Calculated properties

HSE06 hybrid DFT gives a neutral Bi antisite on the La site (Bi_La) (site 4 of 5) in BiLa14Mg [P4/mmm] (32-atom supercell, elemental reference states) (remark: doubtful: it includes the strain energy of another functional's geometry) a defect formation energy of -1.93 eV.

DFT-LDA gives a CaCoSi(100) slab [P4/nmm] (9.7 Å slab) a DOS near EF (about ±0.2 eV) of 0.847 states/eV per atom.